Relaxed structures from a DFT study of the etch step CH3F(g) → CH3 (on 1 O) + F (on 1 W) (CH3F breaking its C-F bond) on bare monoclinic WO3(001)

They can include metastable forms and reference structures, such as a clean host or a free molecule. Learned potentials proposed many of the starting structures, and made any amorphous part.

A slab (CFH3O96W32), relaxed in r2SCAN+rVV10 with the first 64 atoms held:
133
Lattice="10.4162 0 0 -0.0416 10.4161 0 0 0 30" pbc="T T F"
O 4.424 1.112 6
O 9.318 1.441 6.007
O 9.612 6.32 6
O 4.089 6.649 6.007
W 4.149 1.048 7.661
W 9.277 1.123 7.662
O 8.126 4.812 7.746
O 2.88 4.854 7.699
W 4.048 6.331 7.662
W 9.336 6.256 7.661
O 2.897 10.02 7.746
O 8.067 10.062 7.699
O 2.665 2.281 7.782
O 5.561 5.127 7.781
O 7.852 7.489 7.782
O 0.332 10.335 7.781
O 7.856 2.3 8.171
O 0.109 2.528 8.24
O 5.28 2.561 8.194
O 0.368 5.108 8.168
O 2.628 7.508 8.171
O 5.297 7.737 8.24
O 0.051 7.769 8.194
O 5.555 10.316 8.168
W 1.564 3.659 8.407
W 6.673 3.763 8.408
W 6.751 8.867 8.407
W 1.444 8.971 8.408
O 9.296 0.739 9.964
O 3.805 1.02 9.976
O 4.067 5.947 9.964
O 8.992 6.228 9.976
O 1.916 3.687 10.095
O 6.723 4.072 10.104
O 7.103 8.895 10.095
O 1.494 9.28 10.104
W 4.215 0.994 11.665
W 9.344 1.102 11.664
O 0.459 2.131 11.727
O 5.624 2.179 11.666
O 8.207 2.538 11.728
O 0.05 4.708 11.725
W 9.402 6.202 11.665
W 4.115 6.31 11.664
O 5.646 7.339 11.727
O 0.395 7.387 11.666
O 2.979 7.746 11.728
O 5.237 9.916 11.725
O 3.039 2.491 12.233
O 5.211 4.751 12.222
O 2.626 5.152 12.223
O 8.226 7.699 12.233
O -0.018 9.959 12.222
O 7.813 10.36 12.223
W 1.601 3.622 12.293
W 6.707 3.693 12.293
O 7.883 5.107 12.284
W 6.788 8.83 12.293
W 1.478 8.902 12.293
O 2.654 10.315 12.284
O 4.554 1.029 13.857
O 9.432 1.367 13.868
O 9.741 6.237 13.857
O 4.203 6.575 13.868
O 6.74 3.254 13.977
O 1.201 3.588 13.987
O 1.51 8.461 13.976
O 6.39 8.796 13.988
W 9.464 0.919 15.549
W 4.153 0.988 15.549
O 3.065 4.717 15.548
W 4.234 6.127 15.549
O 2.721 2.128 15.607
O 8.322 4.675 15.622
O 5.742 5.084 15.623
W 9.343 6.196 15.556
O 7.916 7.343 15.621
O 3.095 9.879 15.608
O 8.25 9.927 15.551
O 0.513 10.292 15.62
O 7.969 2.086 16.113
O 5.294 2.492 16.118
O 0.49 5.123 16.118
O 2.744 7.293 16.116
O 0.073 7.7 16.128
O 5.674 10.335 16.11
O 0.132 2.44 16.185
W 6.82 3.512 16.179
W 1.54 3.617 16.175
O 5.322 7.649 16.182
W 1.597 8.723 16.179
W 6.725 8.83 16.178
O 9.442 0.532 17.729
O 3.842 0.926 17.748
O 4.22 5.745 17.731
O 9.045 6.138 17.759
O 1.975 3.587 17.859
O 6.866 3.869 17.881
O 7.128 8.827 17.87
O 1.668 9.108 17.874
W 9.506 0.846 19.424
W 4.187 0.957 19.438
W 4.28 6.057 19.426
W 9.41 6.171 19.451
O 0.447 7.308 19.523
O 0.481 2.038 19.631
O 5.644 2.08 19.617
O 0.166 4.685 19.58
O 5.666 7.259 19.634
O 8.319 2.314 19.668
O 3.099 7.528 19.677
O 5.333 9.919 19.691
O 8.274 7.564 20.014
O 3.088 2.336 20.067
O 5.37 4.689 20.064
O 2.809 5.021 20.096
O 8.046 4.969 20.107
O 0.14 9.89 20.053
O 7.995 10.235 20.109
W 6.905 3.492 20.164
W 1.604 3.577 20.153
W 1.673 8.696 20.163
W 6.803 8.781 20.166
O 2.826 10.185 20.158
O 6.882 3.203 21.832
O 1.281 3.529 21.811
F 9.879 6.172 21.753
O 1.6 8.363 21.817
O 6.543 8.673 21.835
H 8.077 6.642 22.579
H 8.636 4.942 22.797
C 8.919 5.991 22.799
H 9.427 6.279 23.713

A slab (CFH3O96W32), relaxed in r2SCAN+rVV10 with the first 64 atoms held:
133
Lattice="10.4162 0 0 -0.0416 10.4161 0 0 0 30" pbc="T T F"
O 4.424 1.112 6
O 9.318 1.441 6.007
O 9.612 6.32 6
O 4.089 6.649 6.007
W 4.149 1.048 7.661
W 9.277 1.123 7.662
O 8.126 4.812 7.746
O 2.88 4.854 7.699
W 4.048 6.331 7.662
W 9.336 6.256 7.661
O 2.897 10.02 7.746
O 8.067 10.062 7.699
O 2.665 2.281 7.782
O 5.561 5.127 7.781
O 7.852 7.489 7.782
O 0.332 10.335 7.781
O 7.856 2.3 8.171
O 0.109 2.528 8.24
O 5.28 2.561 8.194
O 0.368 5.108 8.168
O 2.628 7.508 8.171
O 5.297 7.737 8.24
O 0.051 7.769 8.194
O 5.555 10.316 8.168
W 1.564 3.659 8.407
W 6.673 3.763 8.408
W 6.751 8.867 8.407
W 1.444 8.971 8.408
O 9.296 0.739 9.964
O 3.805 1.02 9.976
O 4.067 5.947 9.964
O 8.992 6.228 9.976
O 1.916 3.687 10.095
O 6.723 4.072 10.104
O 7.103 8.895 10.095
O 1.494 9.28 10.104
W 4.215 0.994 11.665
W 9.344 1.102 11.664
O 0.459 2.131 11.727
O 5.624 2.179 11.666
O 8.207 2.538 11.728
O 0.05 4.708 11.725
W 9.402 6.202 11.665
W 4.115 6.31 11.664
O 5.646 7.339 11.727
O 0.395 7.387 11.666
O 2.979 7.746 11.728
O 5.237 9.916 11.725
O 3.039 2.491 12.233
O 5.211 4.751 12.222
O 2.626 5.152 12.223
O 8.226 7.699 12.233
O -0.018 9.959 12.222
O 7.813 10.36 12.223
W 1.601 3.622 12.293
W 6.707 3.693 12.293
O 7.883 5.107 12.284
W 6.788 8.83 12.293
W 1.478 8.902 12.293
O 2.654 10.315 12.284
O 4.554 1.029 13.857
O 9.432 1.367 13.868
O 9.741 6.237 13.857
O 4.203 6.575 13.868
O 6.74 3.255 13.977
O 1.21 3.582 13.989
O 1.508 8.461 13.976
O 6.397 8.787 13.989
W 9.464 0.919 15.55
W 4.16 0.98 15.55
O 2.725 2.127 15.631
O 3.077 4.711 15.559
O 8.33 4.67 15.618
O 5.75 5.09 15.627
W 4.236 6.127 15.55
W 9.355 6.186 15.559
O 3.097 9.877 15.602
O 8.259 9.922 15.553
O 0.517 10.295 15.625
O 7.923 7.333 15.656
O 7.968 2.082 16.11
O 5.296 2.495 16.119
O 0.509 5.127 16.087
O 2.743 7.292 16.113
O 0.074 7.701 16.133
O 5.683 10.338 16.087
O 0.132 2.446 16.184
W 6.821 3.511 16.179
W 1.546 3.612 16.181
O 5.321 7.653 16.181
W 1.597 8.722 16.18
W 6.73 8.825 16.176
O 9.451 0.543 17.733
O 3.871 0.898 17.738
O 4.22 5.753 17.738
O 9.12 6.07 17.777
O 1.939 3.616 17.878
O 6.877 3.87 17.88
O 7.108 8.848 17.871
O 1.675 9.105 17.876
W 9.51 0.851 19.429
W 4.213 0.956 19.428
W 4.283 6.054 19.436
W 9.419 6.181 19.478
O 0.468 7.304 19.537
O 0.501 2.041 19.648
O 5.681 2.058 19.597
O 8.347 2.331 19.672
O 5.675 7.245 19.661
O 3.113 7.537 19.681
O 5.332 9.903 19.718
O 0.169 4.699 19.773
O 8.282 7.587 19.93
O 3.131 2.35 20.02
O 5.369 4.669 20.052
O 2.816 5.025 20.121
O 8.039 4.984 20.113
O 0.149 9.893 20.051
O 7.999 10.246 20.103
W 6.916 3.5 20.166
W 1.627 3.556 20.184
W 1.688 8.707 20.162
W 6.808 8.782 20.171
O 2.832 10.2 20.156
O 6.879 3.189 21.827
F 9.601 6.479 21.837
O 1.617 8.37 21.818
O 6.59 8.667 21.842
O 1.412 3.417 21.857
H 0.979 5.893 22.6
C 10.348 5.858 22.883
H 9.987 4.838 22.974
H 10.154 6.448 23.773

A slab (CFH3O96W32), relaxed in r2SCAN+rVV10 with the first 64 atoms held:
133
Lattice="10.4162 0 0 -0.0416 10.4161 0 0 0 30" pbc="T T F"
O 4.424 1.112 6
O 9.318 1.441 6.007
O 9.612 6.32 6
O 4.089 6.649 6.007
W 4.149 1.048 7.661
W 9.277 1.123 7.662
O 8.126 4.812 7.746
O 2.88 4.854 7.699
W 4.048 6.331 7.662
W 9.336 6.256 7.661
O 2.897 10.02 7.746
O 8.067 10.062 7.699
O 2.665 2.281 7.782
O 5.561 5.127 7.781
O 7.852 7.489 7.782
O 0.332 10.335 7.781
O 7.856 2.3 8.171
O 0.109 2.528 8.24
O 5.28 2.561 8.194
O 0.368 5.108 8.168
O 2.628 7.508 8.171
O 5.297 7.737 8.24
O 0.051 7.769 8.194
O 5.555 10.316 8.168
W 1.564 3.659 8.407
W 6.673 3.763 8.408
W 6.751 8.867 8.407
W 1.444 8.971 8.408
O 9.296 0.739 9.964
O 3.805 1.02 9.976
O 4.067 5.947 9.964
O 8.992 6.228 9.976
O 1.916 3.687 10.095
O 6.723 4.072 10.104
O 7.103 8.895 10.095
O 1.494 9.28 10.104
W 4.215 0.994 11.665
W 9.344 1.102 11.664
O 0.459 2.131 11.727
O 5.624 2.179 11.666
O 8.207 2.538 11.728
O 0.05 4.708 11.725
W 9.402 6.202 11.665
W 4.115 6.31 11.664
O 5.646 7.339 11.727
O 0.395 7.387 11.666
O 2.979 7.746 11.728
O 5.237 9.916 11.725
O 3.039 2.491 12.233
O 5.211 4.751 12.222
O 2.626 5.152 12.223
O 8.226 7.699 12.233
O -0.018 9.959 12.222
O 7.813 10.36 12.223
W 1.601 3.622 12.293
W 6.707 3.693 12.293
O 7.883 5.107 12.284
W 6.788 8.83 12.293
W 1.478 8.902 12.293
O 2.654 10.315 12.284
O 4.554 1.029 13.857
O 9.432 1.367 13.868
O 9.741 6.237 13.857
O 4.203 6.575 13.868
O 6.739 3.253 13.976
O 1.202 3.588 13.987
O 1.51 8.46 13.976
O 6.391 8.795 13.988
W 9.464 0.918 15.549
W 4.153 0.986 15.549
O 3.066 4.716 15.549
W 4.234 6.126 15.549
O 2.721 2.126 15.609
O 8.322 4.674 15.619
O 5.743 5.084 15.621
W 9.343 6.194 15.557
O 7.916 7.343 15.622
O 3.095 9.877 15.604
O 8.25 9.927 15.552
O 0.513 10.291 15.619
O 7.969 2.086 16.113
O 5.293 2.491 16.119
O 0.491 5.123 16.117
O 2.743 7.292 16.116
O 0.074 7.699 16.131
O 5.675 10.333 16.109
O 0.133 2.44 16.184
W 6.819 3.511 16.178
W 1.541 3.616 16.176
O 5.323 7.648 16.182
W 1.597 8.722 16.177
W 6.727 8.827 16.178
O 9.443 0.535 17.727
O 3.843 0.919 17.745
O 4.222 5.745 17.73
O 9.043 6.131 17.759
O 1.973 3.588 17.86
O 6.865 3.871 17.879
O 7.13 8.822 17.871
O 1.67 9.113 17.872
W 9.504 0.851 19.423
W 4.194 0.953 19.434
W 4.279 6.057 19.426
W 9.416 6.166 19.449
O 0.448 7.314 19.498
O 0.481 2.04 19.633
O 5.646 2.076 19.608
O 0.166 4.686 19.597
O 5.672 7.253 19.639
O 8.319 2.316 19.665
O 3.102 7.53 19.672
O 5.334 9.912 19.686
O 8.286 7.564 20.025
O 3.092 2.333 20.063
O 5.364 4.685 20.062
O 2.808 5.022 20.095
O 8.039 4.974 20.105
O 0.139 9.893 20.053
O 7.996 10.234 20.106
W 6.905 3.498 20.166
W 1.613 3.57 20.158
W 1.671 8.697 20.151
W 6.807 8.775 20.164
O 2.828 10.182 20.161
O 6.872 3.195 21.829
O 1.305 3.516 21.817
F 9.9 6.12 21.754
O 1.579 8.349 21.803
O 6.547 8.681 21.834
H 9.318 7.875 22.606
H 8.133 6.523 22.681
C 9.176 6.812 22.775
H 9.611 6.487 23.714
